Calculated properties

When a sheet of PdN2O6 (P21/c) (1 layer) is calculated with HISS, the CBM depth below vacuum is 4.34 eV.

When a nanosheet of PdGeS3 (Cmc2_1) (3 layers) is calculated with HSE06 (remark: doubtful: the cell may not be fully relaxed), the CBM depth below vacuum is 4.42 eV.

We ran PBEsol on calcium metaplumbate(100) (Pnma) (5.9 Å film) and found that its CBM depth below vacuum is 4.74 eV.

We ran r2SCAN+rVV10 on ordered In0.8Ga0.2P0.2As0.8(010) (Cm) (6.3 Å film) and found that its CBM depth below vacuum is 4.54 eV.